First-principles data

compound	symmetry	case	functional	static dielectric constant εs (AMSET input)	effective polar optical phonon energy [meV]
In₂Se₃	Cc	temperature: 600, bands: hse06, carriers: holes, doping: 19	phonons at Γ and the response to a field (r2SCAN+rVV10)	11.3	18